DFT results

Compound & Symmetry & Case & Method & Remark & Result \\
\hline
H-terminated Si(100)-(2×1), one H per surface dimer atom & - & reaction Si-H* + Mo(PhEt)2 → Si-Mo(PhEt)(PhEt·H)* (Mo(PhEt)2 = bis(ethylbenzene)molybdenum), 1.18 nm² cell, gas at 10 Pa & transition-state theory on rev-vdW-DF2//r2SCAN+rVV10 & this method missed its lab check on sticking probabilities; a lower path may exist; crowded by its periodic images; the saddle may be that of another motion & log10 of the reverse rate constant in s⁻¹ (250 °C) 8.5 \\
pristine Mo(110) & - & N atom (in C4H12N2Sn; bonded to 2 C and Sn) of reacted Sn(NMe2)4 (split into C4H12N2Sn (on Mo) and 2 × C2H6N (on Mo)), coverage 0.89 per nm² & RPBE ΔSCF on r2SCAN+rVV10 geometries & not checked against measurements; other products may be lower; the hole is probably overscreened in this small cell; a charge-transfer final state, so the main line may lie higher & core-level N 1s binding-energy shift (relative to N bonded to 2 C and Sn in gaseous Sn(NMe2)4, after adding the adsorbate-free surface's work function) -0.92 eV \\
the gas-phase ion-pair formation e⁻ + BOF → BF⁺ + O⁻ + e⁻ & - & - & PBE0-D3(BJ)//ωB97X-D3(BJ) & not checked against measurements & thermochemical threshold energy at 0 K 16.93 eV \\
free-standing (010) slab of antipolar orthorhombic (Pbca) Hf0.5Zr0.5O2 with 6 cation layers & - & indexed on a 10.0 × 5.2 × 5.1 Å cell, Hf and Zr in alternate planes, in-plane lattice relaxed, with areas as cut, bare & r2SCAN+rVV10 & not checked against measurements & mean cation Bader charge in cation layer 1 (counted from the face with the higher vacuum level) 2.58 e; mean cation Bader charge in cation layer 2 (counted from the face with the higher vacuum level) 2.67 e; mean cation Bader charge in cation layer 3 (counted from the face with the higher vacuum level) 2.67 e; mean cation Bader charge in cation layer 4 (counted from the face with the higher vacuum level) 2.67 e; mean cation Bader charge in cation layer 5 (counted from the face with the higher vacuum level) 2.67 e; mean cation Bader charge in cation layer 6 (counted from the face with the higher vacuum level) 2.58 e \\
one palladium atom on an unsupported, defect-free monolayer of 1H-WSe2 & - & - & HSE06+rVV10 on r2SCAN+rVV10 geometries & not checked against measurements & barrier to pass through the sheet from where it lands 3.97 eV \\
Cu_Si defect in the topmost plane of the Si-terminated (111) surface of NiSi2 & - & - & r2SCAN+rVV10 on rescaled rev-vdW-DF2 geometries & the same calculation in rev-vdW-DF2 missed its lab check on pure metals & substitution energy (Cu taken from solid Cu, Si returned to solid Si) 0.59 eV; segregation energy (from the like site 4.6 Å deep, negative if this site is favored) 0.87 eV \\
silicon carbide & P63mc & substitutional Ge on the C site at the (4,1) stacking fault on the (0001) plane, 4H polytype, Zhdanov numbers counted towards the Si face, charge 0 & r2SCAN (VASP) & not checked against measurements & segregation energy (on the site nearest the fault plane, negative if bound, from the bulk's hexagonal site) 0.019 eV; segregation energy (on the lowest site near the fault, negative if bound, from the bulk's hexagonal site) -0.017 eV \\
amorphous In-Ga-Zn oxide (In:Ga:Zn = 5:1:3) & - & In atom (bonded to 5 O; 3.60 Å from the defect) at an O vacancy holding one H (charge -1; as H on metal; the missing O was bonded to 3 In and 1 Zn; nearest metals In at 1.7 Å, Zn at 2.1 Å, In at 2.5 Å, In at 2.6 Å and In at 3.4 Å) & r²SCAN & not checked against measurements; a learned potential made the glass; it may ionize in a larger cell; metals trap two of the electrons, and in HSE06 such forms are almost never as stable as charge +1; without the cell's charged background, about 0.2 eV higher per unit of positive charge; with the core hole its sign may differ & initial-state In 1s binding-energy shift (relative to its element's mean in the defect-free film) 0.03 eV; initial-state In 1s binding-energy shift (relative to the same atom without the defect) -0.06 eV \\
O at the [1-210](20-21) STGB in hcp Ru (tilt axis [1-210], boundary plane (20-21)) & - & one solute atom per 0.72 nm² & r²SCAN & this method missed its lab check & segregation energy from an interstitial site in bulk Ru (negative if bound) (most stable site) -1.19 eV \\
clean GaN(10-10) surface & - & F atom (bonded to Ga of the surface) of reacted HF (split into F (on Ga) and H (on N)), coverage 1.01 per nm² & r2SCAN ΔSCF on r2SCAN+rVV10 geometries & its lab check passed, but had no case like this; other products may be lower & core-level F 1s binding energy (from the vacuum level of the adsorbate-free surface, calibrated to one measured line) 688.67 eV \\
pyridine adsorbed on diamond(100)-(2×1), with one H on each dimer atom & - & coverage 0.99 per nm², intact & r2SCAN+rVV10 & - & net Bader charge on the adsorbate 0.00 e; vacuum level shift on adsorption -0.05 eV \\
W substituting for Ga, with H added, near the a-HfO2/a-InGa3Zn2O8 interface & - & 1.5 Å into the amorphous InGa3Zn2O8 from interface 1 & r²SCAN & one site in one model; shallow levels aren't counted; includes a wider rearrangement of the stack & stable charge across the gap of amorphous InGa3Zn2O8 4 e \\